1. hydroxylated monoclinic HfO2(-111), with 2.3 terminal OH and 2.3 bridging OH per nm², surface Hf atom (bonded to 6 O, and to I of the adsorbate; 1.5 Å below the adsorbate-free surface's top heavy atom) beside reacted HI (split into I (on Hf) and H (on O)), coverage 0.76 per nm²: HSE06 ΔSCF on r2SCAN+rVV10 geometries (remark: its lab check passed, but had no case like this; other products may be lower; less sure for a transition metal in a compound) ΔBE(Hf 4f7/2) vs. the substrate peak 0.03 eV